DFT results

chalcopyrite AgInSe2
functional: HSE06
net spin moment: 0.00 μB/atom

Ge2SiS6 in C2/c
functional: r2SCAN's bands fitted to HSE06's (with spin-orbit coupling)
electronic band gap used (HSE06 hybrid functional, spin-orbit effects included): 2.88 eV

orthorhombic C1 Si1 Zr3 in No. 63
functional: r2SCAN
line resistivity at 8 nm linewidth and 300 K (square cross-section, r2SCAN with any spin-orbit coupling correction): 25.7 uOhm cm
r2SCAN Drude scattering time τ of electrons at 300 K, including any SOC correction: 10.6 fs
phonon-limited resistivity at 77 K from the Ziman formula (r2SCAN, including any spin-orbit correction): 3.57 uOhm cm
ħω_p (r2SCAN, incl. any SOC correction): 3.81 eV
r2SCAN phonon-limited temperature coefficient of resistivity α at 300 K with any correction for spin-orbit coupling: 0.398 % per K
maximum-to-minimum directional resistivity ratio: 2.80

tetragonal samarium gold antimonide SmAuSb2 in No. 129
functional: r2SCAN
theoretical density: 9.84 g/cm³
formation energy with respect to competing phases: 50 meV/atom
electronic DOS g(EF): 0.30 per eV per atom